DFT results

With r2SCAN, we obtain for Sr$_{2}$MgNi$_{4}$Sn$_{3}$ in P$\bar{4}$m2 an average Bader volume of Sr of 18.8 Å^3, an average Bader volume of Mg of 7.7 Å^3, an average Bader volume of Ni of 20.4 Å^3 and an average Bader volume of Sn of 26.3 Å^3.
With r2SCAN+rVV10, we obtain for La2HBr3 in C2/m an average Bader volume of La of 25.5 Å^3, an average Bader volume of H of 11.3 Å^3 and an average Bader volume of Br of 35.7 Å^3.
With r2SCAN, we obtain for Zr3Cu3Al2 in P-62m an average Bader volume of Zr of 16.5 Å^3, an average Bader volume of Cu of 20.3 Å^3 and an average Bader volume of Al of 13.3 Å^3.
Calculations on Nb$_{3}$Ru in Fm$\bar{3}$m with r2SCAN yield an average Bader volume of Nb of 15.4 Å^3 and an average Bader volume of Ru of 20.2 Å^3.
Calculations on Ta$_{4}$VMo$_{5}$ in P4/mmm with r2SCAN yield an average Bader volume of Ta of 15.4 Å^3, an average Bader volume of V of 11.3 Å^3 and an average Bader volume of Mo of 17.8 Å^3.
Calculations on BaMg$_{10}$Zn$_{2}$ in Fmmm with r2SCAN yield an average Bader volume of Ba of 30.2 Å^3, an average Bader volume of Mg of 16.5 Å^3 and an average Bader volume of Zn of 40.6 Å^3.
With r2SCAN+U, we obtain for MgCrP$_{2}$O$_{7}$ in C2 an average Bader volume of Mg of 4.7 Å^3, an average Bader volume of Cr of 11.3 Å^3, an average Bader volume of P of 2.7 Å^3 and an average Bader volume of O of 14.2 Å^3.
Calculations on AgPdMoO$_{5}$ in C2/c with r2SCAN yield an average Bader volume of Ag of 19.6 Å^3, an average Bader volume of Pd of 17.7 Å^3, an average Bader volume of Mo of 11.3 Å^3 and an average Bader volume of O of 14.9 Å^3.
Calculations on NaY(NH$_{2}$)$_{4}$ in Cc with r2SCAN yield an average Bader volume of Na of 9.1 Å^3, an average Bader volume of Y of 13.3 Å^3, an average Bader volume of N of 18.9 Å^3 and an average Bader volume of H of 4.5 Å^3.
Calculations on RhSbBr6 in C2 with r2SCAN+rVV10 yield an average Bader volume of Rh of 14.6 Å^3, an average Bader volume of Sb of 20.4 Å^3 and an average Bader volume of Br of 34.0 Å^3.
Calculations on Ca$_{3}$Pd$_{8}$Au in R3m with r2SCAN yield an average Bader volume of Ca of 13.1 Å^3, an average Bader volume of Pd of 19.5 Å^3 and an average Bader volume of Au of 23.1 Å^3.
With r2SCAN, we obtain for Sc$_{2}$Sn$_{5}$ in Pmmn an average Bader volume of Sc of 13.0 Å^3 and an average Bader volume of Sn of 28.6 Å^3.
Calculations on In$_{3}$Te$_{2}$Se in I4/mmm with r2SCAN+rVV10 yield an average Bader volume of In of 22.3 Å^3, an average Bader volume of Te of 35.4 Å^3 and an average Bader volume of Se of 30.8 Å^3.
With r2SCAN+rVV10, we obtain for Rb$_{2}$NaTl$_{3}$I$_{6}$ in C2/m an average Bader volume of Rb of 29.5 Å^3, an average Bader volume of Na of 11.1 Å^3, an average Bader volume of Tl of 34.7 Å^3 and an average Bader volume of I of 56.1 Å^3.
With r2SCAN+U, we obtain for CsRb2PuCl5 in Immm an average Bader volume of Cs of 43.6 Å^3, an average Bader volume of Rb of 29.2 Å^3, an average Bader volume of Pu of 23.0 Å^3 and an average Bader volume of Cl of 37.7 Å^3.
Calculations on LaIrGe in Pnma with r2SCAN yield an average Bader volume of La of 20.5 Å^3, an average Bader volume of Ir of 24.2 Å^3 and an average Bader volume of Ge of 17.6 Å^3.